DFT results

With DFT (r2SCAN), we obtain for Bi3La8Sb3 in C2, no. 5 a magnetic moment per atom of 0.30 μB per atom.

Calculations on MoTi3C3 in Cmcm, no. 63 with DFT-PBEsol yield a magnetic moment per atom of 0.00 μB per atom.